[AM05] MnPd2 [Immm, no. 71] (remark: not the ground state): mean density of states in a window of roughly ±0.2 eV centred on EF = 0.695 states/eV per atom, average band velocity magnitude at EF = 4.221 10⁵ m/s, near-EF spin polarization = -5.65 %, maximum atom-resolved spin moment = 3.854 μ_B [experiment: MnPd2 (orthorhombic, Pnma): ordered moment 4 μB (powder, for Mn, sample with 32 at% Mn, neutron diffraction)]
[PET-OMat-S (machine-learned potential)] InAl5N4P2 [R3]: minimum optical phonon frequency ω_min at the Γ point (imaginary modes negative) = 119.4 cm⁻¹
[r2SCAN meta-GGA] Y4ZnAl3 [P4/mmm, no. 123]: room-temperature resistivity = 23.4 μΩ cm
[DFT (PBEsol)] CrPdNi4 [F-43m] (remark: not the ground state): B0 = 188 GPa